Bi6MgNb3O18(0 0 1) (P1, #1), O-terminated, with O and Nb2O beneath, from the bulk band edges / HSE06 hybrid DFT / IP 7.1 eV
Ca4SiN4 (P21/c), (100) surface, ending in Ca over N, from the bulk band edges / r2SCAN meta-GGA / IP 2.8 eV
AlVO4(1 0 0) (I-4, #82), terminated by a half-occupied layer of O, with O beneath, from the bulk band edges / r2SCAN meta-GGA / IP 8.9 eV
ordered CdTe0.2S0.8(11-20) (R3m, #160), Cd5TeS4-terminated, with Cd5TeS4 beneath, from the bulk band edges / r2SCAN+rVV10 / IP 5.0 eV
Ni3Mo2O8(TeO3) (C2/m), (11-1) surface, ending in O over NiO, O and NiO2, from the bulk band edges / HSE06 hybrid DFT / IP 7.6 eV
antifluorite Li2Se(3 3 1), Li-terminated, with Se beneath, from the bulk band edges / HSE06 hybrid DFT / IP 5.6 eV
SrGe2F6 (C2/m), (110) surface, ending in F over Sr, from the bulk band edges / r2SCAN+rVV10 / IP 5.7 eV
BeSiAsP(1 1 0) (I2_12_12_1, #24), BeSiAs2-terminated, with BeSiP2 beneath, from the bulk band edges / r2SCAN meta-GGA / IP 5.5 eV
GaSbS3(0 0 1) (Pnma, #62), S-terminated, with Sb beneath, from the bulk band edges / r2SCAN+rVV10 / IP 5.8 eV
CuAlTeS (Cc), (110) surface, ending in Te over Al, from the bulk band edges / r2SCAN meta-GGA / IP 5.4 eV
NH4AgMoS4(1 0 0) (I-4, #82), S-terminated, with S and H beneath, from the bulk band edges / HSE06 hybrid DFT / IP 6.5 eV
SrSbF5(1 0 0) (Pbcm, #57), terminated by 2 F, with Sb beneath, from the bulk band edges / r2SCAN meta-GGA / IP 7.4 eV